{"formula": "Zr3TaSe8", "sg": "R-3m", "case": "(0001) face", "xc": "r²SCAN+D4", "γ_surf [J/m²]": 0.1}